Calculated properties

HfNb2P (space group Cmcm) was studied in PBEsol, where its mean atomic volume equals 16.9 Å^3/atom. Within PET-MAD-S 1.6 (machine-learned potential), WAu4 (space group I4/m) (+1% uniaxial strain along [100]) is found to have a mean atomic volume of 17.1 Å^3/atom. ZrTiO4 (space group I41md) (at 6 GPa) was studied in PET-OMAD-S+D3(BJ) (machine-learned potential), where its mean atomic volume equals 11.0 Å^3/atom. Within PET-OMat-S (machine-learned potential), tetragonal ordered In0.75Ga0.25As (space group I4/mmm, tetragonal) (1 GPa) is found to have a mean atomic volume of 22.4 Å^3/atom.